{"compound": "orthorhombic GaCo6Mn5", "space_group": "Cmmm", "method": "r²SCAN", "slope of ln(magnetic moment) vs. ln(volume)": 0.36, "K [GPa]": 200}
{"compound": "cubic CdHgCs2Cl6", "space_group": "Fm-3m", "method": "r²SCAN+rVV10", "mean Bader charge on cesium atoms [e]": 0.88, "mean Bader charge on mercury atoms [e]": 0.98, "mean Bader charge on cadmium atoms [e]": 1.23, "mean Bader charge on chlorine atoms [e]": -0.66}